Crystal, Case, Method, Remark, Optical dielectric constant along the a axis, ion-clamped dielectric constant along b, Optical-frequency dielectric constant for E ∥ c
rutile cell of 16 TiO2 formula units in which 3 Ta and 1 Li occupy Ti sites, "most stable of the configurations tested, unstressed, monoclinic Cm, axes as in ideal rutile with a ≤ b", PBEsol, the same calculation in PBEsol on the r2SCAN+rVV10 structure missed its lab check; the rutile cell can't hold a distortion that may lower it, 6.65, 6.65, 7.74